| formula | case | method | remark | result |
|---|---|---|---|---|
| pristine Si(001)(2×1) | band of the scissor of AsH2 bonded to Si (one mode per cell) at the reacting site after the step AsH3(g) → AsH2* + H* (at neighbouring atoms of two dimers in one row (bare Si and bare Ge)), 2.4 nm² cell | r2SCAN+rVV10 | the product may have lower forms | harmonic frequency 968 cm⁻¹; vibrational wavenumber in the harmonic approximation with hydrogen exchanged for deuterium 689 cm⁻¹ |
| wurtzite-phase Al0.67Sc0.33N (0001) layer between two grounded N-terminated WN (0001) contacts | 8 cation planes thick, ordered alloy with zigzag chains of the rarer cation, NiAs-type WN strained to fit the film, abrupt single-domain model | self-consistent HSE06 on r2SCAN+rVV10 geometries | the same calculation in HSE06 missed its lab check; an electrode reconstructed; a band edge is near the Fermi level in r2SCAN+rVV10, so carriers may spill into the film; a hybrid is unreliable in the metal | electron barrier height for polarization directed away from the interface 3.52 eV; Schottky barrier for electrons ΦBn (P toward the contact) 3.83 eV; hole injection barrier at the electrode from which the polarization points away 0.74 eV; hole injection barrier at the electrode to which the polarization points 0.43 eV |